First-principles data

Ca2Pt4Al3Ge in P-4m2 was studied in r²SCAN (remark: elastically unstable), where its elastic stiffness C11 equals 133 GPa, its elastic stiffness C12 equals 74.9 GPa, its elastic stiffness C13 equals 118 GPa, its elastic stiffness C33 equals 150 GPa, its elastic stiffness C44 equals 35.4 GPa and its elastic stiffness C66 equals -18.1 GPa.

Hg2SnBr2 in R-3m was studied in r2SCAN+rVV10, where its splitting of the top two valence bands equals 2.11 eV.